First-principles data

With r2SCAN, we obtain for the Ti-Ni-Cu compound TiNi6Cu in P4/mmm, no. 123 a total magnetic moment per atom of 0.23 Bohr magnetons per atom.
Calculations on Al2 F2 O4 Sn1 in Pnma, no. 62 with HSE06 yield a total magnetic moment per atom of 0.00 Bohr magnetons per atom.